Computed values

At the phonons at Γ and the response to a field (r2SCAN) level, Rb2CrO4 [Pnma] shows a static relative permittivity supplied to AMSET of 6.6 and an effective polar phonon energy of 24 meV.